Computed values

| formula | symmetry | theory | result |
|---|---|---|---|
| Hf2Zr3S7Se3 | P3m1, #156 | HSE06+D3(BJ) | computed band gap Eg 0.8 eV |
| NbRuGe | P-6m2 | HSE06 | density of states within about 0.2 eV of the Fermi energy 0.365 states/eV per atom; average Fermi velocity 7.457 10⁵ m/s; arithmetic mean of the Voigt and Reuss shear moduli 98.48 GPa; polycrystalline Young's modulus (Hill) 259.3 GPa; second-order elastic constant C11 429.7 GPa; second-order elastic constant C12 238.2 GPa |
| TiZrSc6O2 | Cm, #8 | MACE-MPA-0 (machine-learned potential) | bulk elastic modulus 92 GPa |
| NaScW2O8 | P-3m1 | HSE06 | mean atomic volume 16 A^3/atom |